DFT results

According to optB88-vdW, C3Ta2Zr (No. 164) ([0001] axis strained uniaxially by +2.4%) has a computed band gap of 0.0 eV. According to PET-OMAD-S (machine-learned potential), BGaPSb (No. 160) has a frequency of the lowest Γ-point optical mode (negative values denote imaginary frequencies) of 82.02 cm⁻¹.